Q: What does r2SCAN molecular dynamics give for the recoil ejection of CuI from the surface of I/Cu(111) at a coverage of 1.5 atoms/nm² (outward-normal kick to the whole CuI group incl. shared ligands, 9 Cu-Cu and 2 I-Cu bonds to the surface, Cu 2.22 Å below the highest atom, 0.66 nm² cell, 0 K, single trajectory at 5.343 eV recoil)?
A: The net spin moment inside the atomic spheres of the CuI at 23.72 fs is 0.00 μ_B, the net spin moment inside the atomic spheres of the CuI at 48.87 fs is 0.00 μ_B, the net spin moment inside the atomic spheres of the CuI at 75.71 fs is 0.00 μ_B, the net spin moment inside the atomic spheres of the CuI at 105.79 fs is 0.00 μ_B, the net spin moment inside the atomic spheres of the CuI at 141.14 fs is 0.00 μ_B and the net spin moment inside the atomic spheres of the CuI at 188.97 fs is 0.00 μ_B.